Calculated properties

[DFT-r2SCAN] mullite-type Bi₂Al₄O₉: density = 6.21 g/cm³, energy above competing phases = -28 meV/atom, cohesive energy = 5.63 eV/atom [lab value: density 6.12 g/cm³]
[DFT-r2SCAN] TaOCl2 (C2/m): density = 5.27 g/cm³, energy above competing phases = 3 meV/atom, cohesive energy = 5.46 eV/atom
[r²SCAN+rVV10] monoclinic Na₂CoScO₄ (P2/m, #10): density = 4.30 g/cm³, energy above competing phases = 71 meV/atom, cohesive energy = 5.19 eV/atom
[DFT-r2SCAN] tetragonal zirconium nitride chloride (P4/nmm, #129): density = 4.39 g/cm³, energy above competing phases = 201 meV/atom, cohesive energy = 5.83 eV/atom
[r²SCAN+rVV10] orthorhombic tantalum dioxyfluoride (Pmma, #51): density = 6.48 g/cm³, cohesive energy = 6.99 eV/atom
[r²SCAN+rVV10] KScTe2 (R-3m): density = 4.41 g/cm³, energy above competing phases = -85 meV/atom, cohesive energy = 4.02 eV/atom
[DFT-r2SCAN] LaBiNb2O8 (P2): density = 6.78 g/cm³, energy above competing phases = 14 meV/atom, cohesive energy = 6.33 eV/atom
[DFT-r2SCAN] trigonal HoCu₃Cl₆ (P31m, #157): density = 3.96 g/cm³, energy above competing phases = 47 meV/atom
[DFT-r2SCAN] SmPaC2 (R-3m): density = 9.72 g/cm³, energy above competing phases = -15 meV/atom, states at Fermi level = 0.27 per eV per atom
[DFT-r2SCAN] tetragonal RbScF₄ (P4/mmm, #123): density = 3.18 g/cm³, energy above competing phases = 40 meV/atom, cohesive energy = 5.23 eV/atom
[DFT-r2SCAN] rhombohedral lanthanum tungsten nitride (R3c, #161): density = 9.34 g/cm³, cohesive energy = 6.47 eV/atom
[DFT-r2SCAN] rhombohedral Ti₃B₂N₂ (R3̄m, #166): density = 5.05 g/cm³, energy above competing phases = 35 meV/atom, cohesive energy = 6.70 eV/atom, states at Fermi level = 0.24 per eV per atom
[DFT-r2SCAN] monoclinic CaCCl (C2/m, #12): density = 2.17 g/cm³, energy above competing phases = 90 meV/atom, cohesive energy = 5.09 eV/atom
[DFT-r2SCAN] tetragonal SmNb₁₇O₄₄ (I4̄, #82): density = 4.71 g/cm³, energy above competing phases = 16 meV/atom
[DFT-PBEsol] monoclinic ordered IrGe₀.₅Si₀.₅ (P2₁/c, #14): density = 13.65 g/cm³, states at Fermi level = 0.56 per eV per atom
[r²SCAN+rVV10] tetragonal MgAu₂SnS₄ (I4̄2m, #121): density = 5.96 g/cm³, energy above competing phases = 189 meV/atom, cohesive energy = 3.60 eV/atom
[DFT-r2SCAN] orthorhombic Th₂(CN₂)N₂ (Immm, #71): density = 6.38 g/cm³, energy above competing phases = 74 meV/atom, cohesive energy = 6.92 eV/atom
[DFT-PBEsol] tetragonal Ca₃Sc₄Al₅ (P4/mmm, #123): density = 2.64 g/cm³, states at Fermi level = 0.45 per eV per atom
[optB86b-vdW] monoclinic indium telluride chloride (C2/m, #12): density = 4.69 g/cm³, energy above competing phases = 44 meV/atom
[r²SCAN+rVV10] monoclinic NiHf₂S₄ (Cm, #8): density = 6.91 g/cm³, energy above competing phases = 0 meV/atom, cohesive energy = 5.92 eV/atom
[DFT-r2SCAN] orthorhombic SrLu₂S₄ (Pnma, #62): density = 5.72 g/cm³, energy above competing phases = -49 meV/atom, cohesive energy = 5.60 eV/atom [lab value: density 5.84 g/cm³ (CaFe2O4 type, X-ray density)]
[DFT-r2SCAN] tetragonal ScMgRh₄Tl₂ (P4/mmm, #123): density = 11.22 g/cm³, energy above competing phases = -11 meV/atom, cohesive energy = 4.44 eV/atom, states at Fermi level = 0.22 per eV per atom
[r²SCAN+rVV10] trigonal LiTiTe₂ (P3̄m1, #164): density = 5.46 g/cm³, energy above competing phases = -2 meV/atom, cohesive energy = 3.85 eV/atom
[DFT-r2SCAN] hexagonal Hf₃Zr₃TcSb₂ (P6̄2m, #189): density = 9.87 g/cm³, cohesive energy = 5.85 eV/atom, states at Fermi level = 0.858 per eV per atom
[DFT-r2SCAN] Cs2NbOF5 (I4mm): density = 4.01 g/cm³, energy above competing phases = 7 meV/atom, cohesive energy = 4.93 eV/atom
[DFT-r2SCAN] O1-lithium titanium disulfide: density = 3.06 g/cm³, energy above competing phases = -32 meV/atom, cohesive energy = 4.68 eV/atom, states at Fermi level = 0.31 per eV per atom
[r²SCAN+rVV10] rhombohedral LuHBr₂ (R3m, #160): density = 6.68 g/cm³, energy above competing phases = -33 meV/atom, cohesive energy = 4.14 eV/atom
[r²SCAN+rVV10] tetragonal ThSbAs (I4/mmm, #139): density = 8.95 g/cm³, energy above competing phases = 26 meV/atom, cohesive energy = 5.21 eV/atom, states at Fermi level = 0.26 per eV per atom
[DFT-r2SCAN] tetragonal AgLuTe₂ (P4̄2₁m, #113): density = 7.79 g/cm³, energy above competing phases = 6 meV/atom, cohesive energy = 3.94 eV/atom [lab value: AgLuTe2 (trigonal, CuScS2 type, P3m1): density 8.06 g/cm³ (X-ray)]
[DFT-r2SCAN] tetragonal LaAuAl₃ (I4mm, #107): density = 6.64 g/cm³, energy above competing phases = -49 meV/atom, cohesive energy = 4.35 eV/atom, states at Fermi level = 0.24 per eV per atom
[r²SCAN+rVV10] BiSbSeS2 (R3m): density = 6.00 g/cm³, energy above competing phases = 67 meV/atom, cohesive energy = 3.15 eV/atom
[r²SCAN+rVV10] TlIBr2 (R-3m): density = 6.04 g/cm³, energy above competing phases = 43 meV/atom, cohesive energy = 2.19 eV/atom